Computed values

Crystal; Symmetry; Theory; Remark; E_f [eV atom⁻¹]
ordered AgAlS0.5Te0.5Se; No. 5; MS2; doubtful: it includes the strain energy of another functional's geometry; -0.59
MgInAl; No. 74; r2SCAN; -; 0.07
Ga2AlB2N5; No. 160; rVV10; -; -0.65
V5Fe2Ru; No. 65; r2SCAN; doubtful; -0.17